DFT results

Crystal; Space group; Method; Result; measured
thallous chloride (TlCl); I4_1/amd; r2SCAN+rVV10; "D_calc 6.70 g/cc; ΔE vs. competing phases 21 meV/atom; cohesive energy per atom 3.03 eV atom⁻¹"; "TlCl (Pm-3m): cohesive energy 117.5 kcal/mol (298 K); TlCl (cubic, Pm-3m): density 7 g/cm³ (293 K)"
CuW2N3 (copper tungsten nitride); P6_3/mmc; r²SCAN; "D_calc 12.17 g/cc; ΔE vs. competing phases 58 meV/atom; cohesive energy per atom 6.11 eV atom⁻¹; density of states at the Fermi level 0.25 per eV per atom"; -
MgCuGe (magnesium copper germanide); F-43m; r²SCAN; "D_calc 5.25 g/cc; ΔE vs. competing phases 56 meV/atom; cohesive energy per atom 3.30 eV atom⁻¹; density of states at the Fermi level 0.34 per eV per atom"; -
Cs2ZrSe3 (cesium zirconium selenide); Cmcm; r2SCAN+rVV10; "D_calc 4.47 g/cc; ΔE vs. competing phases -86 meV/atom; cohesive energy per atom 4.25 eV atom⁻¹"; -
KH2Cl3; P2_1; r2SCAN+rVV10; "D_calc 1.85 g/cc; ΔE vs. competing phases 35 meV/atom; cohesive energy per atom 2.76 eV atom⁻¹"; -
Tl6UO12 (thallium uranium oxide); R-3; r²SCAN; "D_calc 10.18 g/cc; ΔE vs. competing phases 4 meV/atom; cohesive energy per atom 4.03 eV atom⁻¹"; -
BaPbBiSb (barium lead bismuth antimonide); Pmmm; r2SCAN+rVV10; "D_calc 8.65 g/cc; ΔE vs. competing phases 127 meV/atom; cohesive energy per atom 3.22 eV atom⁻¹; density of states at the Fermi level 0.59 per eV per atom"; -
chalcopyrite LiGaTe2; I-42d; r2SCAN+rVV10; "D_calc 4.67 g/cc; ΔE vs. competing phases -20 meV/atom; cohesive energy per atom 3.13 eV atom⁻¹"; -